DFT results

When CH3CHOH on Ru(0001) with 1.3 DMBD nm⁻² preadsorbed (1.59 nm² cell, dmbd: 2,3-dimethylbutadiene) is calculated with rev-vdW-DF2, the q_Bader(ads) is -0.30 e, the work function shift upon adsorption is -0.27 eV and the largest harmonic frequency of the adsorbed species is 3443 1/cm.